Calculations on the (10-10) facet of trigonal AgPt2 in P-3m1 (11.9 Å thick film) with r²SCAN yield a mean distance to the nearest neighbour of 2.719 Å, a distance between the film's outermost nuclei of 10.50 Å and a shortest distance between two atoms of 2.660 Å.
Calculations on monoclinic AsCdFr2SbZn in Cm with r²SCAN yield a shear modulus (Hill average) of 15.27 GPa, a Young's modulus (Hill average) of 38.25 GPa, a highest zone-centre vibration of the computed cell of 215.0 cm⁻¹, an energy of mixing from Fr2ZnCdAs2 and Fr2ZnCdSb2 in the P-6m2 structure of 7.167 meV/atom, a Poisson's ratio (Hill average) of 0.253 and a longitudinal speed of sound in a polycrystal of 2.750 km/s.
With r2SCAN+SOC, we obtain for the (110) surface of AuInSb in F-43m (11.8 Å film) a work function of 4.4 eV.
Calculations on a (110) slab of FePd2Zn (roughly 8 Å in thickness, outermost Zn sites occupied by In) with TM yield a net moment of 0.8 μB per atom.
Calculations on InSiTe3 in P-31m with mBJ yield a calculated widest gap near the Fermi level of 0.880 eV and a calculated gap between filled and empty levels of 0.880 eV.
With BEEF-vdW, we obtain for a neutral Co vacancy in CoCuAl2 in Fm-3m (32-atom cell) a density of states within about 0.4 eV of the Fermi level of 0.488 states/eV per atom.
Calculations on the (1 1 0) facet of tetragonal AsSn3Te2 in I4/mmm (12.1 Å thick film) with HSE yield a work function of 4.5 eV.
With GGA-PBEsol, we obtain for a neutral missing sodium atom (VNa) in monoclinic BNaO3Sr in P21/c (periodic cell with 48 atoms) a net spin moment of the cell of 0.999 μB and a largest spin moment on one atom of 0.049 μB.
With HSE12, we obtain for the (0 1 0) facet of orthorhombic AgCuLa2 in Pmn21 (7.5 Å thick film) a density of states within about 0.2 eV of the Fermi level of 0.508 states/eV per atom.
With r²SCAN, we obtain for the (1 1 0) facet of tetragonal Al5Ti4 in I4/mmm (18.3 Å thick film) a surface energy of 1.9 J/m².
With DD-r2SCANH, we obtain for germanium at the tin position (GeSn) (next to 3 Se and 3 Te) in monoclinic Pb5Se2Sn2Te5 in Cm (substitution level 1/6) (remark: doubtful: the cells may differ in a second way, such as a distortion that only some of them made, so their differences needn't come from the stated change) a calculated widest gap near the Fermi level of 0.896 eV and a calculated gap between filled and empty levels of 0.896 eV.
With DFT-LDA, we obtain for the neutral boron interstitial (B_{i}) in tetragonal Sc2YZn in P4/mmm (32-atom cell, μi = μi(pure element)) (remark: doubtful: it includes the strain energy of another functional's geometry) a defect formation energy of -0.2 eV.